Computed values

crystal; symmetry; method; result
monoclinic F7GePu; P21; r2SCAN; "magnitude of the spin contribution to the plutonium magnetic moment in the presence of SOC 4.23 μ_B; net spin magnetisation including spin-orbit coupling 4.85 μB per formula unit"
orthorhombic S3Ta2Te; Imm2; r2SCAN+rVV10; average interband dielectric loss factor ε″ over the 800–2500 nm band 7.9